Simulation summary

formula; symmetry; theory; remark; energy relative to the composition-weighted average of KCu2NbS4 and TlCu2NbS4 in their Ama2 forms [meV atom⁻¹]
KTlCu4Nb2S8; Pm; r2SCANh; doubtful: it includes the strain energy of another functional's geometry; -0.756